Computed values

The reaction C4H7O2* + H* → nPrCOOH at a full inhibitor layer of butanoic acid (bound by nPrCOOH + OH* → C4H7O2* + H2O; 4.5 per nm²) on OH-terminated amorphous Al2O3 (7.2 OH nm⁻²) (surface cell area 1.11 nm²) was studied in transition-state theory on rev-vdW-DF2//r²SCAN+rVV10 (remark: r2SCAN+rVV10 missed its lab check on layers' densities and losses; one patch of a glass that a learned potential made; other bonds change too; the loss may only thin the layer; the slab has a lower form), where its log10 of the site-normalized net reaction rate in s⁻¹ at 150 °C, with competing channels neglected equals -7.5, its log10 of the site-normalized net reaction rate in s⁻¹ at 250 °C, with competing channels neglected equals -2.3, its log10 of the site-normalized net reaction rate in s⁻¹ at 350 °C, with competing channels neglected equals 1.2 and its log10 of the site-normalized net reaction rate in s⁻¹ at 450 °C, with competing channels neglected equals 3.6.
The reaction MoOCl4 → MoOCl3* + Cl* at a full inhibitor layer of ethanol (bound by EtOH → C2H5O* + ½ H2; 6.7 per nm²) on clean W(110) surface (in-plane cell area 1.48 nm², pressure of the gas 10 Pa) was studied in transition-state theory on optB88-vdW//r²SCAN+rVV10 (remark: not checked against measurements; each molecule is taken to wait as the bound ion; from a constrained structure, not a true saddle; includes a rearrangement of the surface; the adsorbed precursor is ionized, so this holds only at about one per cell; the top may be a constrained point on the way into the layer; with estimated vibrations), where its log10 of the site-normalized net reaction rate in s⁻¹ at 250 °C, with competing channels neglected equals -7.7, its log10 of the site-normalized net reaction rate in s⁻¹ at 400 °C, with competing channels neglected equals -3.3 and its log10 of the site-normalized net reaction rate in s⁻¹ at 550 °C, with competing channels neglected equals -2.5.
The reaction MoCl5 → MoCl4* + Cl* at a full inhibitor layer of diethyl disulfide (bound by Et2S2 → 2 C2H5S*; 2.6 per nm²), less one molecule per cell, on clean Mo(110) surface (in-plane cell area 1.54 nm², pressure of the gas 10 Pa) was studied in transition-state theory on r²SCAN+rVV10 (remark: not checked against measurements; an unconfirmed saddle; the inhibitors move aside, over an unknown barrier; the product can fall back, so it assumes a further step that takes 1 s; with estimated vibrations), where its log10 of the site-normalized net reaction rate in s⁻¹ at 250 °C, with competing channels neglected equals 1.4, its log10 of the site-normalized net reaction rate in s⁻¹ at 400 °C, with competing channels neglected equals 1.1 and its log10 of the site-normalized net reaction rate in s⁻¹ at 550 °C, with competing channels neglected equals 0.9.
Within transition-state theory on rev-vdW-DF2//r²SCAN+rVV10, the reaction Mo(PhEt)2 → Mo(PhEt)* + PhEt* (Mo(PhEt)2 = bis(ethylbenzene)molybdenum) at a full inhibitor layer of acetic acid (bound by AcOH → C2H3O2* + ½ H2; 5.6 per nm²), less one molecule per cell, on bare TiN(100) slab (in-plane cell area 1.78 nm², pressure of the gas 10 Pa) (remark: not checked against measurements; a by-product's leaving isn't counted; a spectator ligand has slipped on or left its metal; from a constrained structure, not a true saddle; with estimated vibrations) is found to have a log10 of the site-normalized net reaction rate in s⁻¹ at 150 °C, with competing channels neglected of -26.1, a log10 of the site-normalized net reaction rate in s⁻¹ at 250 °C, with competing channels neglected of -21.4 and a log10 of the site-normalized net reaction rate in s⁻¹ at 350 °C, with competing channels neglected of -18.3.
The reaction PH2(tBu) → PH2* + tBu* (PH2(tBu) = (tert-butyl)phosphine) on p(2×2) asymmetric-dimer structure of clean Si0.5Ge0.5(100) (in-plane cell area 1.22 nm², pressure of the gas 10 Pa) was studied in transition-state theory on r²SCAN+rVV10 (remark: this method missed its lab check on sticking probabilities; a by-product's leaving isn't counted; a lower path may exist; one random arrangement of the alloy; with estimated vibrations), where its log10 of the site-normalized net reaction rate in s⁻¹ at 150 °C, with competing channels neglected equals -18.3, its log10 of the site-normalized net reaction rate in s⁻¹ at 250 °C, with competing channels neglected equals -12.4, its log10 of the site-normalized net reaction rate in s⁻¹ at 350 °C, with competing channels neglected equals -8.5 and its log10 of the site-normalized net reaction rate in s⁻¹ at 450 °C, with competing channels neglected equals -6.7.
Within transition-state theory on r²SCAN+rVV10, the reaction O-H* + SiH3(NSi2H6) → O-SiH3* + disilazane on methylated amorphous SiO2 (a model of SiOCH), with 2.8 Si-CH3 and 1.4 OH per nm² (1.45 nm² cell, gas at 10 Pa) (remark: this method missed its lab check on sticking probabilities; one patch of a glass that a learned potential made; the slab may have a lower form) is found to have a log10 of the site-normalized net reaction rate in s⁻¹ at 150 °C, with competing channels neglected of -6.9, a log10 of the site-normalized net reaction rate in s⁻¹ at 250 °C, with competing channels neglected of -5.8, a log10 of the site-normalized net reaction rate in s⁻¹ at 350 °C, with competing channels neglected of -5.1 and a log10 of the site-normalized net reaction rate in s⁻¹ at 450 °C, with competing channels neglected of -4.5.
The reaction HfCl4 → HfCl3* + Cl* at a full inhibitor layer of bis(dimethylamino)dimethylsilane (bound by SiMe2(NMe2)2 → SiC4H12N* + C2H6N*; 1.3 per nm²), less one molecule per cell, on bare TiSi2 (C54) (001) (in-plane cell area 1.57 nm², pressure of the gas 10 Pa) was studied in transition-state theory on r²SCAN+rVV10 (remark: not checked against measurements; no saddle was found; the product can fall back, so it assumes a further step that takes 1 s; the products lie above the transition state; the slab has a lower form; with estimated vibrations), where its log10 of the site-normalized net reaction rate in s⁻¹ at 150 °C, with competing channels neglected equals -2.5, its log10 of the site-normalized net reaction rate in s⁻¹ at 250 °C, with competing channels neglected equals -2.0 and its log10 of the site-normalized net reaction rate in s⁻¹ at 350 °C, with competing channels neglected equals -1.7.
Within transition-state theory on optB88-vdW//r²SCAN+rVV10, the reaction Ta(NMe2)5 → C10H29N5Ta* + H* (by C-H scission; Ta(NMe2)5 = pentakis(dimethylamido)tantalum) at a full inhibitor layer of bis(dimethylamino)dimethylsilane (bound by SiMe2(NMe2)2 → SiC6H17N2* + ½ H2; 1.9 per nm²), less one molecule per cell, on clean Ru(0001) surface (in-plane cell area 1.57 nm², pressure of the gas 10 Pa) (remark: not checked against measurements; assumes that the H is carried off; with estimated vibrations) is found to have a log10 of the site-normalized net reaction rate in s⁻¹ at 150 °C, with competing channels neglected of 4.0, a log10 of the site-normalized net reaction rate in s⁻¹ at 250 °C, with competing channels neglected of 2.7 and a log10 of the site-normalized net reaction rate in s⁻¹ at 350 °C, with competing channels neglected of 1.3.
Within transition-state theory on HSE06-D3(BJ)//r²SCAN+rVV10, the reaction O-H* + HfCl4 → O-HfCl3* + HCl at a full inhibitor layer of (dimethylamino)trimethylsilane (bound by SiMe3(NMe2) + H* → SiC3H9* + C2H7N; 2.7 per nm²), less one molecule per cell, on amorphous MoO3 with 4.1 OH per nm² (a model of molybdenum's native oxide) (1.46 nm² cell, gas at 10 Pa) (remark: not checked against measurements; a surface atom is drawn up, over an unknown barrier; an unconfirmed saddle; one patch of a glass that a learned potential made; with estimated vibrations) is found to have a log10 of the site-normalized net reaction rate in s⁻¹ at 150 °C, with competing channels neglected of 3.5, a log10 of the site-normalized net reaction rate in s⁻¹ at 250 °C, with competing channels neglected of 3.2 and a log10 of the site-normalized net reaction rate in s⁻¹ at 350 °C, with competing channels neglected of 2.9.
Within transition-state theory on r²SCAN+rVV10, the reaction [C11H19O2]* + HfCl4 → Cl* + [C11H19O2]HfCl3 at a full inhibitor layer of 2,2,6,6-tetramethyl-3,5-heptanedione (enol) (bound by Hthd + NH2* → C11H19O2* + NH3; 1.7 per nm²), less one molecule per cell, on amorphous Si3N4 with 4.3 NH2 and 4.3 NH per nm² (1.16 nm² cell, gas at 10 Pa) (remark: not checked against measurements; its edge-sharing tetrahedra may be unusually reactive; one patch of a glass that a learned potential made; the reference layer relaxed to a lower form; the slab has a lower form; with estimated vibrations) is found to have a log10 of the site-normalized net reaction rate in s⁻¹ at 150 °C, with competing channels neglected of -17.3, a log10 of the site-normalized net reaction rate in s⁻¹ at 250 °C, with competing channels neglected of -11.5 and a log10 of the site-normalized net reaction rate in s⁻¹ at 350 °C, with competing channels neglected of -7.6.
Within transition-state theory on rev-vdW-DF2//r²SCAN+rVV10, the reaction O-H* + HfCp2Cl2 → O-Hf(C5H5)Cl2* + CpH (HfCp2Cl2 = dichlorobis(cyclopentadienyl)hafnium) at a full inhibitor layer of butanethiol (bound by BuSH + OH* → C4H9S* + H2O; 3.3 per nm²), less one molecule per cell, on OH-terminated amorphous HfO2 (6.7 OH nm⁻²) (in-plane cell area 1.19 nm², pressure of the gas 10 Pa) (remark: not checked against measurements; from a constrained structure, not a true saddle; one patch of a glass that a learned potential made; with estimated vibrations) is found to have a log10 of the site-normalized net reaction rate in s⁻¹ at 150 °C, with competing channels neglected of -8.7, a log10 of the site-normalized net reaction rate in s⁻¹ at 250 °C, with competing channels neglected of -7.5 and a log10 of the site-normalized net reaction rate in s⁻¹ at 350 °C, with competing channels neglected of -6.6.
The reaction O-H* + TiCl4 → O-TiCl3* + HCl on Cu2O(100) with bridging OH at an areal density of 5.6/nm², standing in for copper's native oxide (in-plane cell area 1.43 nm², pressure of the gas 10 Pa) was studied in transition-state theory on rev-vdW-DF2//r²SCAN+rVV10 (remark: this method missed its lab check on sticking probabilities; includes a rearrangement of the surface; other bonds change too; with estimated vibrations), where its log10 of the site-normalized net reaction rate in s⁻¹ at 150 °C, with competing channels neglected equals 4.1, its log10 of the site-normalized net reaction rate in s⁻¹ at 250 °C, with competing channels neglected equals 3.6, its log10 of the site-normalized net reaction rate in s⁻¹ at 350 °C, with competing channels neglected equals 3.1 and its log10 of the site-normalized net reaction rate in s⁻¹ at 450 °C, with competing channels neglected equals 2.7.
The reaction HfCp(NMe2)3 → Hf(C5H5)(NMe2)2* + NMe2* (HfCp(NMe2)3 = (cyclopentadienyl)tris(dimethylamido)hafnium) at a full inhibitor layer of benzenethiol (bound by PhSH → C6H5S* + ½ H2; 5.4 per nm²), less one molecule per cell, on bare Cu(111) (1.48 nm² cell, gas at 10 Pa) was studied in transition-state theory on rev-vdW-DF2//r²SCAN+rVV10 (remark: not checked against measurements; a surface atom is drawn up, over an unknown barrier; from a constrained structure, not a true saddle; the final products' energy is unknown; the inhibitors move aside, over an unknown barrier; with estimated vibrations), where its log10 of the site-normalized net reaction rate in s⁻¹ at 150 °C, with competing channels neglected equals -42.4, its log10 of the site-normalized net reaction rate in s⁻¹ at 250 °C, with competing channels neglected equals -35.4 and its log10 of the site-normalized net reaction rate in s⁻¹ at 350 °C, with competing channels neglected equals -30.6.
The reaction aniline → NHPh* + H* (by N-H scission, on the surface's metal atoms) on bare tetragonal W2N(001), of the β-Mo2N type (in-plane cell area 1.46 nm², pressure of the gas 10 Pa) was studied in transition-state theory on r²SCAN+rVV10 (remark: this method missed its lab check on sticking probabilities; assumes that the H is carried off; the slab has a lower form; with estimated vibrations), where its log10 of the site-normalized net reaction rate in s⁻¹ at 150 °C, with competing channels neglected equals 3.0, its log10 of the site-normalized net reaction rate in s⁻¹ at 250 °C, with competing channels neglected equals 4.2, its log10 of the site-normalized net reaction rate in s⁻¹ at 350 °C, with competing channels neglected equals 4.3 and its log10 of the site-normalized net reaction rate in s⁻¹ at 450 °C, with competing channels neglected equals 4.3.
The reaction Ru(PhEt)(Et-chd) → Ru(PhEt)* + Et-chd (Ru(PhEt)(Et-chd) = (1-ethyl-1,4-cyclohexadiene)(ethylbenzene)ruthenium) on Si(100)-(2×1), with one H on each dimer atom (1.18 nm² cell, gas at 10 Pa) was studied in transition-state theory on r²SCAN+rVV10 (remark: this method missed its lab check on sticking probabilities; a lower path may exist; from a constrained structure, not a true saddle; other bonds change too; with estimated vibrations), where its log10 of the site-normalized net reaction rate in s⁻¹ at 150 °C, with competing channels neglected equals -2.5, its log10 of the site-normalized net reaction rate in s⁻¹ at 250 °C, with competing channels neglected equals -2.8, its log10 of the site-normalized net reaction rate in s⁻¹ at 350 °C, with competing channels neglected equals -3.0 and its log10 of the site-normalized net reaction rate in s⁻¹ at 450 °C, with competing channels neglected equals -3.1.
The reaction MoO2Cl2 → MoO2Cl* + Cl* at a full inhibitor layer of (dimethylamino)trimethylsilane (bound by SiMe3(NMe2) + H* → SiC3H9* + C2H7N; 3.4 per nm²), less one molecule per cell, on amorphous InGaZnO4 with 6.9 OH per nm² (1.16 nm² cell, gas at 10 Pa) was studied in transition-state theory on optB88-vdW//r²SCAN+rVV10 (remark: not checked against measurements; one patch of a glass that a learned potential made; the product can fall back, so it assumes a further step that takes 1 s; the slab has a lower form; with estimated vibrations), where its log10 of the site-normalized net reaction rate in s⁻¹ at 250 °C, with competing channels neglected equals 2.5, its log10 of the site-normalized net reaction rate in s⁻¹ at 400 °C, with competing channels neglected equals -1.0 and its log10 of the site-normalized net reaction rate in s⁻¹ at 550 °C, with competing channels neglected equals -3.1.